one bromine atom introduced into the amorphous Ru50Ta50 structure, mean across supercells
functional: r2SCAN on a learned potential's geometries
remark: a learned potential made the glass; too high, as those sites weren't relaxed in DFT
median relative energy of the remaining sites above the ground-state site: 2.31 eV

one chlorine atom introduced into the amorphous Ir45Ta55 structure, mean across supercells
functional: r2SCAN on a learned potential's geometries
remark: a learned potential made the glass; too high, as those sites weren't relaxed in DFT
median relative energy of the remaining sites above the ground-state site: 2.64 eV

one bromine atom introduced into the amorphous WN structure, mean across supercells
functional: r2SCAN on a learned potential's geometries
remark: a learned potential made the glass; too high, as those sites weren't relaxed in DFT
median relative energy of the remaining sites above the ground-state site: 5.05 eV